First-principles data

Q: What does DFT-HSE06 give for BO₃Y (R3̄c, rhombohedral)?
A: The ΔHf is -3.2 eV atom⁻¹.

Task: estimate the DFT-HSE06 result for Be₂MgS₄Zn (I4̄, tetragonal).
Answer: ΔHf -1.2 eV atom⁻¹

Q: What does DFT-HSE06 give for BaPt (Fm3̄m, cubic)?
A: The ΔHf is -0.7 eV atom⁻¹.

Q: What does DFT-PBEsol give for NaCa2C6S2 (R3m)?
A: The ΔHf is -0.8 eV atom⁻¹.

Q: What does r²SCAN+rVV10 give for Rb3LiBr4 (C2/m)?
A: The ΔHf is -1.9 eV atom⁻¹.

Q: What does r²SCAN+rVV10 give for Rh₂Se₃Si₃ (R3̄, rhombohedral)?
A: The ΔHf is -0.6 eV atom⁻¹.

Task: estimate the r²SCAN+rVV10 result for SrPtSb (P-6m2).
Answer: ΔHf -1.1 eV atom⁻¹

Q: What does DFT-r2SCAN give for Ni₂PrSi₂ (I4/mmm, tetragonal)?
A: The ΔHf is -0.8 eV atom⁻¹.